First-principles data

a-InGaO (In:Ga = 1:2), O atom (neighbours Ga at 1.86 Å (which has 4 O), Ga at 1.86 Å (4 O), In at 2.19 Å (5 O); 3.72 Å from the defect) at an O vacancy (charge 0; the missing O was bonded to 1 In and 2 Ga; nearest metals Ga at 1.6 Å, In at 1.7 Å, Ga at 1.9 Å, Ga at 3.0 Å and Ga at 3.4 Å) | HSE06 on r²SCAN geometries (remark: such values missed their lab check; a learned potential made the glass) | ¹⁷O quadrupolar coupling constant C_Q 5.13 MHz | ηQ 0.58
amorphous In-Ga-Zn-O (In:Ga:Zn = 1:4:1), O atom (bonded to 2 Ga and 1 Zn; 3.82 Å from the defect) at an O vacancy holding one H (charge +1; as H on metal; the missing O was bonded to 1 In, 1 Ga and 1 Zn; nearest metals Ga at 2.1 Å, Zn at 2.1 Å, In at 2.7 Å, Ga at 2.7 Å and Zn at 3.1 Å) | LAK on r²SCAN geometries (remark: such values missed their lab check; a learned potential made the glass) | ¹⁷O quadrupolar coupling constant C_Q 5.79 MHz
amorphous In-Ga-Zn-O (In:Ga:Zn = 2:1:3), O atom (bonded to 3 In and 1 Ga at 1.91 to 2.30 Å), pristine, quenched model 6 | DFT-r2SCAN (remark: such values missed their lab check; a learned potential made the glass) | ¹⁷O quadrupolar coupling constant C_Q 2.99 MHz | ηQ 0.68
a-GaZnO (Ga:Zn = 5:1), O atom (bonded to 3 Ga; 3.18 Å from the defect) at an O vacancy (charge +2; the missing O was bonded to 3 Ga; nearest metals Ga at 1.8 Å, Ga at 2.4 Å, Ga at 2.6 Å, Ga at 2.9 Å and Ga at 3.3 Å) | DFT-r2SCAN (remark: such values missed their lab check; a learned potential made the glass; includes a lasting rearrangement of the glass) | ¹⁷O quadrupolar coupling constant C_Q 5.82 MHz | ηQ 0.16
a-InGaO (In:Ga = 1:5), O atom (bonded to 1 In and 3 Ga; 2.98 Å from the defect) at an O vacancy with two H 4.0 and 5.8 Å away (charge +2; as one H on metal and a hydroxyl; the missing O was bonded to 3 Ga; the metals nearest to the vacant site are Ga at 2.1 Å, Ga at 2.2 Å, Ga at 2.6 Å, Ga at 2.8 Å and Ga at 3.0 Å) | DFT-r2SCAN (remark: such values missed their lab check; a learned potential made the glass; includes a lasting rearrangement of the glass) | ¹⁷O quadrupolar coupling constant C_Q 3.20 MHz | ηQ 0.38
amorphous In-Zn oxide (In:Zn = 2:1), O atom (bonded to 2 In and 2 Zn at 1.87 to 2.26 Å), defect-free, quenched sample 6 | DFT-r2SCAN (remark: such values missed their lab check; a learned potential made the glass) | ¹⁷O quadrupolar coupling constant C_Q -2.40 MHz | ηQ 0.58
a-InGaO (In:Ga = 2:1), O atom (neighbours Ga at 1.81 Å (which has 4 O), Ga at 1.90 Å (4 O), In at 2.13 Å (6 O); 3.4 Å from the defect) at an O vacancy (charge 0; the missing O was bonded to 1 In and 2 Ga; nearest metals In at 1.5 Å, Ga at 1.9 Å, In at 3.2 Å, Ga at 3.2 Å and Ga at 3.4 Å) | LAK on r²SCAN geometries (remark: such values missed their lab check; a learned potential made the glass; includes a lasting rearrangement of the glass) | ¹⁷O quadrupolar coupling constant C_Q 5.04 MHz | ηQ 0.65
a-InGaO (In:Ga = 3:1), O atom (bonded to 2 In and 1 Ga; 3.26 Å from the defect) at interstitial H (charge +1; as a hydroxyl; nearest metals In at 2.5 Å, In at 2.7 Å, In at 2.9 Å, In at 3.2 Å and In at 3.3 Å) | LAK on r²SCAN geometries (remark: such values missed their lab check; a learned potential made the glass) | ¹⁷O quadrupolar coupling constant C_Q 3.99 MHz